{"formula": "Na3TeF", "sg": "Pm-3m", "xc": "r²SCAN", "static dielectric constant": 9}
{"formula": "Al4GaN3O3", "sg": "No. 25", "xc": "r²SCAN", "static dielectric constant": 7}
{"formula": "LiInS2", "sg": "R-3m", "xc": "GGA-PBEsol", "static dielectric constant": 23}
{"formula": "MgCu2SiS4", "sg": "No. 121", "case": "+2.25% biaxial strain in the (001) plane", "xc": "GGA-PBEsol", "static dielectric constant": 9}
{"formula": "Cs6OPo2", "sg": "No. 164", "xc": "r²SCAN+D3(BJ)-ATM", "static dielectric constant": 10}
{"formula": "CdBe3S3Se", "sg": "Pmm2", "xc": "GGA-PBEsol", "static dielectric constant": 9}
{"formula": "Sr2OI2", "sg": "No. 72", "case": "-1% biaxial strain in the (100) plane", "xc": "r²SCAN", "static dielectric constant": 10}
{"formula": "PbCd3TeSSe2", "sg": "No. 8", "xc": "GGA-PBEsol", "static dielectric constant": 14}
{"formula": "TiO2(B)", "sg": "C2/m", "case": "+2.25% shear strain between [001] and [010]", "xc": "r²SCAN", "static dielectric constant": 30, "experimental value": "unstrained TiO2 (rutile, P42/mnm): static permittivity 100 (ceramic)"}
{"formula": "MgMoN2", "sg": "P63/mmc", "case": "+4.5% shear strain between [0001] and [11-20]", "xc": "r²SCAN", "static dielectric constant": 16}
{"formula": "potassium tin magnesium telluride (K2SnMg2Te4)", "sg": "No. 12", "xc": "GGA-PBEsol", "static dielectric constant": 25}
{"formula": "barium lanthanum selenide (BaLa2Se4)", "sg": "No. 227", "xc": "r²SCAN", "static dielectric constant": 13}
{"formula": "niobium vanadium oxide (NbVO5)", "sg": "No. 129", "xc": "GGA-PBEsol", "static dielectric constant": 25}
{"formula": "MgZrN2", "sg": "R-3m", "case": "at 15 GPa", "xc": "GGA-PBEsol", "static dielectric constant": 37}
{"formula": "Ca4B2O6BrCl", "sg": "No. 156", "xc": "r²SCAN+D3(BJ)-ATM", "static dielectric constant": 12}
{"formula": "Cd4MgS4Se", "sg": "No. 160", "case": "+0.8% biaxial strain in the (11-20) plane", "xc": "r²SCAN", "remark": "doubtful", "static dielectric constant": 9}